Ca2MnOsO6 in P21/c was studied in r²SCAN+U, where its energy gain of the lowest magnetic state found (collinear or noncollinear) over the trial's own order equals 0.0 meV per magnetic atom, its non-collinear energy gain ΔE at fixed cell and atomic positions equals 0.0 meV per magnetic atom, its noncollinear (NCL) energy gain ΔE vs. the lowest collinear (CL) state equals 0.0 meV per magnetic atom, its stabilisation energy of non-coplanar magnetic order with respect to the lowest-energy planar or collinear order equals 0.0 meV per magnetic atom, its stabilisation of the most favourable collinear or non-collinear magnetic structure with respect to FM equals 95 meV per magnetic atom and its net magnetization μ₀M with unconstrained spin directions equals 0.00 T.

Cu3MnRh4O9 in P-6m2 was studied in r²SCAN+U, where its energy gain of the lowest magnetic state found (collinear or noncollinear) over the trial's own order equals 30.4 meV per magnetic atom, its non-collinear energy gain ΔE at fixed cell and atomic positions equals 21.9 meV per magnetic atom, its angle between moments on the nearest non-collinearly aligned neighbours equals 120 °, its noncollinear (NCL) energy gain ΔE vs. the lowest collinear (CL) state equals 20.9 meV per magnetic atom, its stabilisation energy of non-coplanar magnetic order with respect to the lowest-energy planar or collinear order equals 0.0 meV per magnetic atom and its net magnetization μ₀M with unconstrained spin directions equals 0.00 T.

Mn3(P2S6)S in P3m1 was studied in r²SCAN+rVV10, where its energy gain of the lowest magnetic state found (collinear or noncollinear) over the trial's own order equals 14.3 meV per magnetic atom, its non-collinear energy gain ΔE at fixed cell and atomic positions equals 23.7 meV per magnetic atom, its angle between moments on the nearest non-collinearly aligned neighbours equals 120 °, its noncollinear (NCL) energy gain ΔE vs. the lowest collinear (CL) state equals 14.3 meV per magnetic atom, its stabilisation energy of non-coplanar magnetic order with respect to the lowest-energy planar or collinear order equals 0.0 meV per magnetic atom and its stabilisation of the most favourable collinear or non-collinear magnetic structure with respect to FM equals 193 meV per magnetic atom.

Within r²SCAN+U, Sr2CuSbO6 in Fm-3m is found to have an energy gain of the lowest magnetic state found (collinear or noncollinear) over the trial's own order of 3.3 meV per magnetic atom, a non-collinear energy gain ΔE at fixed cell and atomic positions of 0.0 meV per magnetic atom, a noncollinear (NCL) energy gain ΔE vs. the lowest collinear (CL) state of 0.0 meV per magnetic atom, a stabilisation energy of non-coplanar magnetic order with respect to the lowest-energy planar or collinear order of 0.0 meV per magnetic atom, a stabilisation of the most favourable collinear or non-collinear magnetic structure with respect to FM of 101 meV per magnetic atom and a net magnetization μ₀M with unconstrained spin directions of 0.00 T.

Within r²SCAN+rVV10, Lu2MnO3(CN2) in P-6m2 is found to have an energy gain of the lowest magnetic state found (collinear or noncollinear) over the trial's own order of 8.2 meV per magnetic atom, a non-collinear energy gain ΔE at fixed cell and atomic positions of 8.8 meV per magnetic atom, an angle between moments on the nearest non-collinearly aligned neighbours of 120 °, a noncollinear (NCL) energy gain ΔE vs. the lowest collinear (CL) state of 8.2 meV per magnetic atom, a stabilisation energy of non-coplanar magnetic order with respect to the lowest-energy planar or collinear order of 0.0 meV per magnetic atom and a stabilisation of the most favourable collinear or non-collinear magnetic structure with respect to FM of 108 meV per magnetic atom.

Within r²SCAN+U, Li3MnNb3O7 in P3m1 is found to have an energy gain of the lowest magnetic state found (collinear or noncollinear) over the trial's own order of 27.0 meV per magnetic atom, a non-collinear energy gain ΔE at fixed cell and atomic positions of 40.8 meV per magnetic atom, an angle between moments on the nearest non-collinearly aligned neighbours of 120 °, a noncollinear (NCL) energy gain ΔE vs. the lowest collinear (CL) state of 27.0 meV per magnetic atom, a stabilisation energy of non-coplanar magnetic order with respect to the lowest-energy planar or collinear order of 0.0 meV per magnetic atom and a stabilisation of the most favourable collinear or non-collinear magnetic structure with respect to FM of 331 meV per magnetic atom.

Fe2AlIrO6 in Pnnm was studied in r2SCAN meta-GGA, where its energy gain of the lowest magnetic state found (collinear or noncollinear) over the trial's own order equals 19.5 meV per magnetic atom, its non-collinear energy gain ΔE at fixed cell and atomic positions equals 7.7 meV per magnetic atom, its angle between moments on the nearest non-collinearly aligned neighbours equals 120 °, its noncollinear (NCL) energy gain ΔE vs. the lowest collinear (CL) state equals 19.5 meV per magnetic atom, its stabilisation energy of non-coplanar magnetic order with respect to the lowest-energy planar or collinear order equals 0.0 meV per magnetic atom and its stabilisation of the most favourable collinear or non-collinear magnetic structure with respect to FM equals 363 meV per magnetic atom.

Na2BaMn(PO4)2 in P-3m1 was studied in r²SCAN+U, where its energy gain of the lowest magnetic state found (collinear or noncollinear) over the trial's own order equals 0.0 meV per magnetic atom, its non-collinear energy gain ΔE at fixed cell and atomic positions equals 0.0 meV per magnetic atom, its noncollinear (NCL) energy gain ΔE vs. the lowest collinear (CL) state equals 0.0 meV per magnetic atom, its stabilisation energy of non-coplanar magnetic order with respect to the lowest-energy planar or collinear order equals 0.0 meV per magnetic atom, its stabilisation of the most favourable collinear or non-collinear magnetic structure with respect to FM equals 2 meV per magnetic atom and its net magnetization μ₀M with unconstrained spin directions equals 0.00 T.

MnHfN2 in P63mc was studied in r2SCAN meta-GGA, where its energy gain of the lowest magnetic state found (collinear or noncollinear) over the trial's own order equals 26.6 meV per magnetic atom, its non-collinear energy gain ΔE at fixed cell and atomic positions equals 40.2 meV per magnetic atom, its angle between moments on the nearest non-collinearly aligned neighbours equals 120 °, its noncollinear (NCL) energy gain ΔE vs. the lowest collinear (CL) state equals 26.6 meV per magnetic atom, its stabilisation energy of non-coplanar magnetic order with respect to the lowest-energy planar or collinear order equals 0.0 meV per magnetic atom and its stabilisation of the most favourable collinear or non-collinear magnetic structure with respect to FM equals 341 meV per magnetic atom.

BaCuO2 in C2 was studied in r²SCAN+U+rVV10, where its energy gain of the lowest magnetic state found (collinear or noncollinear) over the trial's own order equals 0.0 meV per magnetic atom, its non-collinear energy gain ΔE at fixed cell and atomic positions equals 0.0 meV per magnetic atom, its noncollinear (NCL) energy gain ΔE vs. the lowest collinear (CL) state equals 0.0 meV per magnetic atom, its stabilisation energy of non-coplanar magnetic order with respect to the lowest-energy planar or collinear order equals 0.0 meV per magnetic atom, its stabilisation of the most favourable collinear or non-collinear magnetic structure with respect to FM equals 68 meV per magnetic atom and its net magnetization μ₀M with unconstrained spin directions equals 0.00 T.

Within r2SCAN meta-GGA, NaCuMnSe2 in P3m1 is found to have an energy gain of the lowest magnetic state found (collinear or noncollinear) over the trial's own order of 11.0 meV per magnetic atom, a non-collinear energy gain ΔE at fixed cell and atomic positions of 11.9 meV per magnetic atom, an angle between moments on the nearest non-collinearly aligned neighbours of 120 °, a noncollinear (NCL) energy gain ΔE vs. the lowest collinear (CL) state of 11.0 meV per magnetic atom, a stabilisation energy of non-coplanar magnetic order with respect to the lowest-energy planar or collinear order of 0.0 meV per magnetic atom and a stabilisation of the most favourable collinear or non-collinear magnetic structure with respect to FM of 102 meV per magnetic atom.

Within r²SCAN+U+rVV10, Fe7O7(OH)5 in Cm is found to have an energy gain of the lowest magnetic state found (collinear or noncollinear) over the trial's own order of 4.9 meV per magnetic atom, a non-collinear energy gain ΔE at fixed cell and atomic positions of 3.0 meV per magnetic atom, a noncollinear (NCL) energy gain ΔE vs. the lowest collinear (CL) state of 4.3 meV per magnetic atom and a stabilisation of the most favourable collinear or non-collinear magnetic structure with respect to FM of 132 meV per magnetic atom.

Within r²SCAN+U, K2Sr6CrTi4Os3O24 in R-3m is found to have an energy gain of the lowest magnetic state found (collinear or noncollinear) over the trial's own order of 2.4 meV per magnetic atom, a non-collinear energy gain ΔE at fixed cell and atomic positions of 2.2 meV per magnetic atom, an angle between moments on the nearest non-collinearly aligned neighbours of 157 °, a noncollinear (NCL) energy gain ΔE vs. the lowest collinear (CL) state of 2.4 meV per magnetic atom, a stabilisation energy of non-coplanar magnetic order with respect to the lowest-energy planar or collinear order of 0.0 meV per magnetic atom and a stabilisation of the most favourable collinear or non-collinear magnetic structure with respect to FM of 184 meV per magnetic atom.

Within r²SCAN+U, infinite-layer CaCuO2 is found to have an energy gain of the lowest magnetic state found (collinear or noncollinear) over the trial's own order of 0.0 meV per magnetic atom, a non-collinear energy gain ΔE at fixed cell and atomic positions of 0.0 meV per magnetic atom, a noncollinear (NCL) energy gain ΔE vs. the lowest collinear (CL) state of 0.0 meV per magnetic atom, a stabilisation energy of non-coplanar magnetic order with respect to the lowest-energy planar or collinear order of 0.0 meV per magnetic atom, a stabilisation of the most favourable collinear or non-collinear magnetic structure with respect to FM of 147 meV per magnetic atom and a net magnetization μ₀M with unconstrained spin directions of 0.00 T.

MnRh2O5H in P-6m2 was studied in r²SCAN+rVV10, where its energy gain of the lowest magnetic state found (collinear or noncollinear) over the trial's own order equals 18.2 meV per magnetic atom, its non-collinear energy gain ΔE at fixed cell and atomic positions equals 24.4 meV per magnetic atom, its angle between moments on the nearest non-collinearly aligned neighbours equals 120 °, its noncollinear (NCL) energy gain ΔE vs. the lowest collinear (CL) state equals 18.2 meV per magnetic atom, its stabilisation energy of non-coplanar magnetic order with respect to the lowest-energy planar or collinear order equals 0.0 meV per magnetic atom and its net magnetization μ₀M with unconstrained spin directions equals 0.00 T.

Within r²SCAN+U, manganese(II) oxide in Pm-3n is found to have an energy gain of the lowest magnetic state found (collinear or noncollinear) over the trial's own order of 0.0 meV per magnetic atom, a non-collinear energy gain ΔE at fixed cell and atomic positions of 0.0 meV per magnetic atom, a noncollinear (NCL) energy gain ΔE vs. the lowest collinear (CL) state of 0.0 meV per magnetic atom, a stabilisation energy of non-coplanar magnetic order with respect to the lowest-energy planar or collinear order of 0.0 meV per magnetic atom, a stabilisation of the most favourable collinear or non-collinear magnetic structure with respect to FM of 114 meV per magnetic atom and a net magnetization μ₀M with unconstrained spin directions of 0.00 T.